Simulation summary

compound, symmetry, theory, remark, top optical phonon [cm⁻¹]
CaO₆SrZr₂, "Cmmm, orthorhombic", MACE-MPA-0 (machine-learned potential), without LO-TO splitting, 730